Computed values

Within MACE-MPA-0 (machine-learned potential), ordered Hf₀.₅Zr₀.₅CuGa [P-6m2] (uniaxially strained by +1% along [0001]) is found to have a volume per atom of 16.5 A^3/atom.